1. nevskite (BiSe) (P-3m1): r2SCAN+rVV10 Bi RMS displacement per axis at 0 K 0.038 angstrom, Se RMS displacement per axis at 0 K 0.045 angstrom